{"formula": "orthorhombic GeTi3C3Sn", "sg": "Amm2, no. 38", "xc": "PET-MAD-S 1.6 (machine-learned potential)", "lowest zone-centre optic mode frequency (negative when imaginary) [cm^-1]": 26.42}
{"formula": "Cs2BaCl2Br2", "sg": "I4/mmm", "xc": "PBEsol", "remark": "doubtful", "lowest zone-centre optic mode frequency (negative when imaginary) [cm^-1]": -25.43}